formula  symmetry  system  method  remark  result
α-quartz silicon dioxide  -  Sc-on-Si substitution, charge 0, spin 1/2, about C1 symmetry, nucleus: O with 1 Si at 1.67 Å and 1 Sc at 2.11 Å, with the most spin  HSE  HSE06, which gave the structure, may spread the hole too far  ¹⁷O hyperfine coupling (Axx + Ayy + Azz)/3 -43.6 MHz; A_dip(¹⁷O) (A∥ = A_iso + 2A_dip) -123 MHz; CQ(¹⁷O) -13.7 MHz; nuclear quadrupole coupling asymmetry η 0.49; net spin within the atom's Voronoi cell 0.818 electrons; atomic s spin population ρs (PAW sphere) 0.011 electrons
m-hafnia  -  complex formed by an In-on-Hf substitution and a missing O atom, charge -2, spin 1/2, on the O site with 3 Hf at a mean 2.08 Å, about C1 symmetry, nucleus: O with 3 Hf at 2.04 to 2.14 Å, 3.78 Å from the atom with the most spin  HSE  -  ¹⁷O hyperfine coupling (Axx + Ayy + Azz)/3 -9.62 MHz; A_dip(¹⁷O) (A∥ = A_iso + 2A_dip) -1.15 MHz; CQ(¹⁷O) 1.24 MHz; nuclear quadrupole coupling asymmetry η 0.45; net spin within the atom's Voronoi cell 0.019 electrons; atomic s spin population ρs (PAW sphere) 0.001 electrons
α-Al2O3  R-3c  N on O's site, charge +2, spin 1/2, about C1 symmetry, nucleus: O with 1 N at 1.44 Å and 3 Al at 1.86 to 2.15 Å, 1.44 Å from the atom with the most spin  PBEsol on HSE06 geometries  -  ¹⁷O hyperfine coupling (Axx + Ayy + Azz)/3 -2.09 MHz; A_dip(¹⁷O) (A∥ = A_iso + 2A_dip) -13.0 MHz; CQ(¹⁷O) -12.4 MHz; net spin within the atom's Voronoi cell 0.064 electrons
InGaZnO4 (IGZO)  P2/m  complex formed by interstitial F and interstitial H, Ga and Zn ordered in rows, charge +1, spin 1/2, about C1 symmetry, nucleus: O with 1 Ga at 1.91 Å and 2 Zn at 2.01 to 2.02 Å, with the most spin  PBEsol on HSE06 geometries  a lower, rearranged state exists  ¹⁷O hyperfine coupling (Axx + Ayy + Azz)/3 -31.9 MHz; A_dip(¹⁷O) (A∥ = A_iso + 2A_dip) -73.5 MHz; CQ(¹⁷O) -5.58 MHz; net spin within the atom's Voronoi cell 0.466 electrons
wurtzite zinc(II) oxide  P6_3mc  missing Zn atom, charge 0, spin 1, about Cs symmetry, nucleus: O with 4 Zn at 1.95 to 1.99 Å, 3.02 Å from the atom with the most spin, mean of 2 alike  HSE  -  ¹⁷O hyperfine coupling (Axx + Ayy + Azz)/3 -2.02 MHz; A_dip(¹⁷O) (A∥ = A_iso + 2A_dip) -3.04 MHz; CQ(¹⁷O) -0.64 MHz; nuclear quadrupole coupling asymmetry η 0.34; net spin within the atom's Voronoi cell 0.032 electrons; atomic s spin population ρs (PAW sphere) 0.001 electrons
monoclinic zirconium dioxide  P2_1/c  Cu-on-Zr substitution, charge -2, spin 1/2, about C1 symmetry, nucleus: O with 1 Cu at 1.96 Å and 3 Zr at 2.13 to 2.25 Å, 1.96 Å from the atom with the most spin  r2SCAN on HSE06 geometries  in a test radical the isotropic part was over 25% off the all-electron value  ¹⁷O hyperfine coupling (Axx + Ayy + Azz)/3 -36.5 MHz; A_dip(¹⁷O) (A∥ = A_iso + 2A_dip) -10.5 MHz